Calculated properties

When the gas-phase reaction between HfF4 and SiCl3 yielding HfF3 and SiCl3F by abstraction is calculated with ωB97X-D3(BJ), the Hirshfeld charge q(Hf) in the first product is 0.85 e, the length of the new silicon–fluorine bond in the second reaction product is 1.58 Å, the MBO(Si–F) for the new bond in the second product is 1.18 and the partial atomic charge of silicon in the second product (Hirshfeld method) is 0.42 e.